According to r²SCAN, Sb-site Te (Te_Sb) in GaHRbSb (P3m1, no. 156) (on 1 of 9 sublattice sites) has an a-axis lattice constant of 4.451 Å, a c-axis lattice parameter of 6.216 Å, an average distance from the dopant site to its 3 nearest neighbors of 2.796 Å and a volume change per atom of 1.199 %. According to r²SCAN, Sn-site Ga (Ga_Sn) in tin antimonide SnSb11 (P3m1, no. 156) (on 1 of 4 sublattice sites) has an a-axis lattice constant of 4.305 Å, a c-axis lattice parameter of 23.38 Å, an average distance from the dopant site to its 6 nearest neighbors of 3.195 Å and a volume change per atom of -0.094 %. At the r²SCAN level, As-site Te (Te_As) (4-fold site) in calcium silver copper arsenide Ca2AgCu4As3 (C222, no. 21) (on 1 of 9 sublattice sites) shows an a-axis lattice constant of 5.863 Å, a unit-cell parameter b of 5.852 Å, a c-axis lattice parameter of 10.47 Å, an average distance from the dopant site to its 4 nearest neighbors of 2.730 Å and a volume change per atom of 1.940 %. According to r²SCAN, Ag-site Cu (Cu_Ag) (next to 3 Te) in Ag2Rb2SeTe (P-6m2, no. 187) (on 1 of 8 sublattice sites) has an a-axis lattice constant of 4.652 Å, a c-axis lattice parameter of 10.14 Å, an average distance from the dopant site to its 3 nearest neighbors of 2.557 Å and a volume change per atom of -1.421 %.